the gas-phase reaction HfEt(OMe)3 → HfH(OMe)3 + C2H4 was studied in transition-state theory on r2SCAN-D4//PBE0-D3(BJ) (remark: not checked against measurements), where its log10 k∞ (s⁻¹) at 300 °C equals -0.4 and its log10 k∞ (s⁻¹) at 400 °C equals 1.6. Within transition-state theory on r2SCAN-D4//PBE0-D3(BJ), the gas-phase reaction TaCl4(NMe2) → TaHCl4 + MeN=CH2 (remark: not checked against measurements; the saddle lies below the separated products) is found to have a log10 k∞ (s⁻¹) at 400 °C of -1.1.